4H-SiC (space group P63mc), interstitial O next to interstitial O, 4H polytype, charge -1, spin 1/2, about C1 symmetry, nucleus: O with 3 Si at 1.75 to 1.91 Å, part of the defect, 2.1 Å from the atom with the most spin by r²SCAN on HSE06 geometries (remark: this charge is never the stable one; in a test radical the isotropic part was over 25% off the all-electron value) → isotropic ¹⁷O hyperfine coupling a -65.0 MHz, axial ¹⁷O hyperfine coupling b (A∥ = a + 2b) -48.6 MHz
amorphous InGaZnO4, O atom (neighbours Ga at 1.82 Å (which has 3 O), Ga at 1.83 Å (4 O), In at 2.17 Å (6 O); 2.75 Å from the defect) at an O vacancy (charge +1; the missing O was bonded to 1 Ga and 3 Zn; nearest metals Ga at 1.6 Å, Zn at 2.0 Å, Zn at 2.7 Å, Zn at 2.8 Å and Ga at 3.6 Å) by HSE06 on r²SCAN geometries (remark: not checked against measurements; a learned potential made the glass; this form is never the stable one in HSE06) → isotropic ¹⁷O hyperfine coupling -27.3 MHz, principal ¹⁷O hyperfine value (smallest in size) -16.0 MHz, principal ¹⁷O hyperfine value (middle in size) -16.6 MHz, principal ¹⁷O hyperfine value (largest in size) -49.3 MHz
F-covered Ru(0001) at a coverage of 11.9 F atoms/nm², starting from the clean surface, reaction HF(g) → F(surface) + 1/2 H2(g), surface area of 0.76 nm² per cell by r²SCAN+rVV10 (remark: this method missed its lab check) → mean reaction energy (from zero up to this coverage) -0.35 eV
bare W(110), C atom (bonded to H and 2 C, and to W of the surface; C-C 1.45 to 1.46 Å, C-surface W 2.19 Å; one of 2 alike) of intact adsorbed pyridine, coverage 0.88 per nm² by r²SCAN+rVV10 → bond length C-H 1.08 Å, height above the adsorbate-free surface's top heavy atom 2.3 Å